First-principles data

compound & symmetry & theory & computed electronic band gap E_g with SOC included [eV] \\
\hline
scandium zirconium ruthenium telluride Sc3Zr3RuTe2 & #189 & r2SCAN & 0.00 \\